First-principles data

According to r2SCAN meta-GGA, Ag₅BiS₄ in #59 has a nearest neighbours (Ag–S) of 2.52 Å and a nearest neighbours (Bi–S) of 2.59 Å.